- BiCu₂AgF₈ (I422), neutral vacancy on the F sublattice (V(F)), periodic cell with 24 atoms: PBEsol total magnetic moment per cell 3 Bohr magnetons, highest spin magnetic moment among all atomic sites 0.631 Bohr magnetons
- KCuS (P63/mmc), neutral Cu interstitial, 24-atom cell: PBEsol total magnetic moment per cell 0.918 Bohr magnetons, highest spin magnetic moment among all atomic sites 0.131 Bohr magnetons